Simulation summary

O interstitial near the amorphous Al2O3/amorphous InGaZnO4 interface, d = 4.4 Å from interface 1 into a-InGaZnO4, bonding: 2 O (q = +2), 2 Ga + 1 Zn (q = -2); HISS (remark: one site in one model; includes a wider rearrangement of the stack; the defect moves or rebonds away from this site; its depth differs with its charge; the same calculation in HSE06 missed its lab check); thermodynamic transition level ε(+2/0) relative to the valence band maximum of amorphous InGaZnO4: 1.35 eV
substitutional N on an O site with added H near the amorphous SiO2/amorphous InGaZnO4 interface, depth in a-InGaZnO4 = 6.3 Å, relative to interface 2; HISS (remark: one site in one model; a metastable level in HSE06; includes a wider rearrangement of the stack; the same calculation in HSE06 missed its lab check); thermodynamic transition level ε(+1/0) relative to the valence band maximum of amorphous InGaZnO4: 1.95 eV
substitutional C on an O site with added H near the amorphous HfO2/amorphous InGaZnO4 interface, depth in a-InGaZnO4 = 1.0 Å, relative to interface 2; TASK (remark: one site in one model; the glass itself may hold the carrier; the passivant doesn't stay bonded at the defect; includes a wider rearrangement of the stack; an unsure charge correction; the same calculation in HSE06 missed its lab check); thermodynamic transition level ε(+5/-1) relative to the valence band maximum of amorphous InGaZnO4: 2.39 eV